Calculated properties

When NaLiPbGeBr3Cl3 (space group No. 146) (1/1 SL) is calculated with HSE06, the formation energy is -1.27 eV per atom.